First-principles data

Formula & Case & Theory & Remark & Result \\
\hline
H/Si(111) (1 ML, one H on each top Si) & Si atom (in C3H9Si; bonded to 3 C, and to Si of the surface) of the adsorbed product of the step Si-H* + SiMe3(NMe2) → Si-SiMe3* + HNMe2, θ = 0.87 nm⁻² & r2SCAN ΔSCF on r2SCAN+rVV10 geometries & its lab check passed, but had no case like this; the product may have lower forms & Si 2p3/2 XPS binding energy referred to the vacuum level of the surface before adsorption and calibrated to a single measured peak 104.56 eV; Si 2p3/2 CLS relative to the substrate component 0.57 eV; Si 2p3/2 initial-state shift vs. the substrate line -0.39 eV; Si 2p3/2 final-state shift vs. the substrate line 0.96 eV \\
amorphous SiO$_2$ bearing 4.1 silicon-bound CH$_3$ groups per square nanometer & Si atom (in Cl3Si; bonded to 3 Cl, and to O of the surface) of reacted SiCl4 (split into Cl3Si (on O) and Cl (on Si)), θ = 0.69 nm⁻² & PBEsol ΔSCF on r2SCAN+rVV10 geometries & its lab check passed, but had no case like this; one small patch, and a learned potential made the glass; other products may be lower & Si 2p3/2 XPS binding energy referred to the vacuum level of the surface before adsorption and calibrated to a single measured peak 108.39 eV; Si 2p3/2 CLS relative to the substrate component 0.55 eV \\